First-principles data

* [Mg(NO3)(H2O)5]+ (solvent: water), octahedral, singlet, ligand bound by 1 O; ligand, in any protonation state: nitrate: B3LYP-D4/C-PCM with 12 explicit outer waters mean bond length from Mg to the ligand's O 2.171 Å, mean bond length from Mg to water 2.092 Å, number of hydrogen bonds donated to the outer waters 9, number of hydrogen bonds accepted from the outer waters 5
* [Mg(H3SiO4)(H2O)5]+ (solvent: water), octahedral, singlet, ligand bound by 1 O, protonated at O ×3; ligand, in any protonation state: silicate: B3LYP-D4/C-PCM with 12 explicit outer waters mean bond length from Mg to the ligand's O 2.010 Å, mean bond length from Mg to water 2.130 Å, number of hydrogen bonds donated to the outer waters 11, number of hydrogen bonds accepted from the outer waters 5